DFT results

crystal  case  theory  remark  result
cyclo-C(CH2CH3)CH2CHCHCHCH adsorbed on Ru(0001)  -  rev-vdW-DF2  -  net Bader charge of the adsorbate -0.41 e; ΔWF on adsorption, 1.02 nm² per adsorbate -1.15 eV; highest adsorbate normal-mode frequency (harmonic approximation) 3052 cm⁻¹
diethylzinc (DEZ) adsorbed on a bare Mo(110) slab  coverage 0.89 per nm², intact  r²SCAN+rVV10  at best metastable, as a reacted form is lower in r2SCAN+rVV10  net Bader charge of the adsorbate -0.44 e; adsorbate-induced work function change -0.53 eV
NMe3 adsorbed on dried amorphous SiO2, with strained, exposed Si and 1.4 free OH per nm²  coverage 0.69 per nm², intact  r²SCAN+rVV10  one small patch, and a learned potential made the glass; the surface is metastable, as it has a lower form  net Bader charge of the adsorbate 0.08 e; VL shift upon adsorption -1.12 eV
H2 adsorbed on Rh(111) precovered with 1.3 acac per nm²  1.57 nm² cell, acac: acetylacetonate  rev-vdW-DF2  it may split as it lands  net Bader charge of the adsorbate 0.02 e; change in work function due to adsorption -0.07 eV; highest adsorbate normal-mode frequency (harmonic approximation) 2289 cm⁻¹
SiMe3(OH) adsorbed on Si(100)-(2×1), with one OH and one H on each dimer, and every OH on the same side of the row  coverage 0.85 per nm², intact  r²SCAN+rVV10  -  net Bader charge of the adsorbate 0.01 e; VL shift upon adsorption -0.17 eV
CH2CHCH2 adsorbed on the Ir(111) surface  -  rev-vdW-DF2  -  net Bader charge of the adsorbate -0.02 e; ΔWF on adsorption, 1.03 nm² per adsorbate -0.79 eV; highest adsorbate normal-mode frequency (harmonic approximation) 3077 cm⁻¹